{"formula": "LiCoN", "sg": "Pnma", "xc": "DFT (r2SCAN)", "largest atomic magnetic moment [μB]": 1.39, "saturation magnetization [T]": 0.00, "FM stabilisation energy against the most favourable competing order [meV per magnetic atom]": -55}